First-principles data

r2SCAN predicts that amorphous InGaZnO4 of low density (4.75 g/cm³) (remark: a learned potential made the glass; not checked against measurements) has a mean electron effective mass of 0.307 m_e.
HSE06 predicts that C on O's site next to C on Si's site in alpha-quartz SiO2 (P3221) (charge +1, spin 1/2, about C1 symmetry, nucleus: O with 2 Si at 1.60 to 1.62 Å, 2.79 Å from the atom with the most spin) has a principal ¹⁷O hyperfine value (smallest in size) of -0.30 MHz, a principal ¹⁷O hyperfine value (middle in size) of -0.51 MHz, a principal ¹⁷O hyperfine value (largest in size) of -8.43 MHz and a core-polarization part of the isotropic ¹⁷O hyperfine coupling of 1.88 MHz.
transition-state theory on r²SCAN+rVV10 gives HfCl4 adsorbed on a full inhibitor layer of hexafluoroacetylacetone (enol) (bound by Hhfac → C5HO2F6* + ½ H2; 2.5 per nm²), less one molecule per cell, on bare ruthenium(0001) (surface cell area 1.57 nm²) (remark: not checked against measurements; with estimated vibrations) a Arrhenius activation energy of molecular desorption (250 °C) of 2.91 eV, a log10 of the prefactor of molecular desorption in s⁻¹ (250 °C) of 17.6, a log10 of the rate constant of molecular desorption in s⁻¹ (150 °C) of -17.0, a log10 of the rate constant of molecular desorption in s⁻¹ (250 °C) of -10.4 and a log10 of the rate constant of molecular desorption in s⁻¹ (350 °C) of -5.9.